First-principles data

With HSE, we obtain for Cr incorporated on the Sn sublattice in L12 Pd3Sn (1 in 8) (remark: doubtful: it includes the strain energy of another functional's geometry) a substitution energy of 1.72 eV.
Calculations on Si incorporated on the P sublattice in GaAl4P4As (I-4, No. 82) (1 in 16) with r²SCAN yield a substitution energy of 2.82 eV.
Calculations on Co incorporated on the Ni sublattice in Sr2NiCuSb2 (P-6m2, No. 187) (1 in 4) with vdW-DF2 (remark: doubtful: it includes the strain energy of another functional's geometry) yield a substitution energy of 0.53 eV.
With HSE, we obtain for S substituting for Se (3-fold site) in Co4InSe8 (I-4m2) (1 in 16) a substitution energy of -0.02 eV.
With HSE, we obtain for Hf incorporated on the Ta sublattice (site 2 of 2) in Ta4TiC5 (R-3m, No. 166) (1 in 16) a substitution energy of -0.76 eV.
With MACE-MPA-0 (machine-learned potential), we obtain for Li incorporated on the Mg sublattice in MgZn2S2Te (Imm2, No. 44) (1 in 5) a substitution energy of 0.22 eV.
Calculations on Pb substituting for Nb in Ba2LaNbO6 (C2/m) (1 in 4) with vdW-DF (remark: doubtful: it includes the strain energy of another functional's geometry) yield a substitution energy of 9.25 eV.
With PET-MAD-S 1.6 (machine-learned potential), we obtain for Pt incorporated on the Si sublattice in NiSi2 (Fm-3m, No. 225) (1 in 32) a substitution energy of -1.57 eV.
With r²SCAN, we obtain for Te substituting for Se in Y2PdSe (R-3m) (1 in 7) a substitution energy of 0.92 eV.
Calculations on Li incorporated on the Cu sublattice in CoNiCuAl2 (P3m1, No. 156) (1 in 6) with BLYP (remark: doubtful: it includes the strain energy of another functional's geometry) yield a substitution energy of -0.01 eV.
With HSE, we obtain for Zr substituting for Hf in Hf6O (R-3) (1 in 24) (remark: doubtful: it includes the strain energy of another functional's geometry) a substitution energy of -0.04 eV.
Calculations on Ta incorporated on the Sc sublattice in CaScTiPt2 (I-4m2, No. 119) (1 in 5) with AM05 (remark: doubtful: it includes the strain energy of another functional's geometry) yield a substitution energy of 1.17 eV.
Calculations on O incorporated on the N sublattice (next to 1 Hf and 5 Ti) in HfZr2Ti5N4 (Pmm2, No. 25) (1 in 12) with GGA-PBEsol yield a substitution energy of -1.48 eV.
With HSE, we obtain for Al incorporated on the In sublattice in TiAl3-type Pd3In (I4/mmm, No. 139) (1 in 8) a substitution energy of -0.43 eV.
Calculations on Ni incorporated on the Ge sublattice in Ti5Ge3 (P63/mcm, No. 193) (1 in 12) with r²SCAN+rVV10 yield a substitution energy of 1.65 eV.
With r²SCAN+SOC, we obtain for Y incorporated on the Zr sublattice (site 3 of 3) in Zr5Ru (P4/mmm, No. 123) (1 in 20) a substitution energy of 0.56 eV.
With vdW-DF, we obtain for Zr incorporated on the Sc sublattice in YSc2N3 (P-3m1, No. 164) (1 in 8) (remark: doubtful: it includes the strain energy of another functional's geometry) a substitution energy of -0.13 eV.
With r²SCAN+rVV10, we obtain for Cr incorporated on the Mo sublattice (site 2 of 2) in Mo3VSe8 (P-6m2, No. 187) (1 in 9) (remark: doubtful) a substitution energy of 0.99 eV.
Calculations on Hg incorporated on the Zn sublattice (site 3 of 6) in Zn6SeTe5 (Cm, No. 8) (1 in 18) with SCAN+rVV10 (remark: doubtful: it includes the strain energy of another functional's geometry) yield a substitution energy of 0.85 eV.
With N12, we obtain for W incorporated on the Mo sublattice in Nb4MoSi3 (C2/c, No. 15) (1 in 4) (remark: doubtful: it includes the strain energy of another functional's geometry) a substitution energy of 0.26 eV.
Calculations on Li incorporated on the Ti sublattice in TiS3 (P21/m, No. 11) (1 in 8) with rVV10 yield a substitution energy of 3.59 eV.
Calculations on H incorporated on the N sublattice (site 2 of 2) in Al8C3N4 (R-3m, No. 166) (1 in 12) with r²SCAN+D4 yield a substitution energy of 5.31 eV.
Calculations on Hf incorporated on the Nb sublattice in Z-phase NbCrN (1 in 8) with GGA-PBEsol yield a substitution energy of -0.98 eV.
Calculations on Ge substituting for Te in HgTe (F-43m) (1 in 27) with r²SCAN yield a substitution energy of 1.80 eV.
With DFT-LDA, we obtain for Ga incorporated on the Zn sublattice in Ti2Pt3Zn2 (R-3m, No. 166) (1 in 8) (remark: doubtful: it includes the strain energy of another functional's geometry) a substitution energy of -0.11 eV.
With r²SCAN+rVV10, we obtain for Sn incorporated on the Ge sublattice in α-cristobalite GeO2 (P41212, No. 92) (1 in 8) a substitution energy of 0.98 eV.
Calculations on Mo incorporated on the Cr sublattice in CrPd2Au (P4/mmm, No. 123) (1 in 8) with r²SCAN+rVV10 (remark: doubtful: it includes the strain energy of another functional's geometry) yield a substitution energy of 0.57 eV.
With TPSS, we obtain for Fe incorporated on the Rh sublattice in A15 Cr3Rh (1 in 8) (remark: doubtful: it includes the strain energy of another functional's geometry) a substitution energy of 3.41 eV.
Calculations on P substituting for B in Sc2TiRh5B2 (P4/mbm) (1 in 8) with GGA-PBEsol yield a substitution energy of -0.25 eV.
Calculations on Co incorporated on the Al sublattice (site 3 of 3) in FeAl6 (Cmcm, No. 63) (1 in 24) with TM (remark: doubtful: it includes the strain energy of another functional's geometry) yield a substitution energy of 0.22 eV.
With HSE, we obtain for Sn substituting for In in Gd3InO6 (Cmc21) (1 in 4) (remark: doubtful: the cell isn't fully relaxed) a substitution energy of 1.20 eV.
With PET-MAD-S 1.6 (machine-learned potential), we obtain for Hf incorporated on the Y sublattice (site 2 of 3) in LaY5N6 (C2/m, No. 12) (1 in 20) a substitution energy of -0.34 eV.